Computed values

formula, space group, functional, effective mass of electrons [m0]
U2O(PO4)2, Cmce, r²SCAN+U, 30.00
KNaPtH6, P312, r2SCAN, 0.89
C15H12N2O4, P-1, r²SCAN+rVV10, 24.00
NaSrRuO4, I4mm, r2SCAN, 0.26
Sr2VMoO6, Fmm2, r²SCAN+U, 1.10
NaCa2SbBr8, P2/m, r²SCAN+rVV10, 0.77
CsPbPO4, Pnma, r2SCAN, 1.10
FrK2Cu3As2, R-3m, r²SCAN+rVV10, 0.35
BaSrGa4O8, P-31m, r2SCAN, 0.37
C6H18Cl2O6P2Pd, Cc, r²SCAN+rVV10, 13.00
C14H12CoN4O5, C2/m, r²SCAN+rVV10, 7.20
PtTe2S6, C2/m, r²SCAN+rVV10, 0.64
CsAgSe4, P2_12_12_1, r²SCAN+rVV10, 1.10
KAg3Te2, C2/m, r²SCAN+rVV10, 0.18
C30H28O4S4, P-1, r²SCAN+rVV10, 4.80
C12H10CrO6, P21, r²SCAN+rVV10, 16.00
In2H2Te2SO11, C2/c, r²SCAN+rVV10, 1.00
CsSrMnI6, P1, r²SCAN+U+rVV10, 25.00
Sr3NbN3, P63/m, r2SCAN, 2.90
C6H8FeN8O2S2, C2/c, r²SCAN+rVV10, 13.00
C12H15N3S2, Cc, r²SCAN+rVV10, 15.00
PuVO3, P-1, r²SCAN+U, 12.00
KPrGeS4, P2_1, r²SCAN+rVV10, 1.20
BaMn2(PO4)2, I4_1/acd, r²SCAN+U, 0.74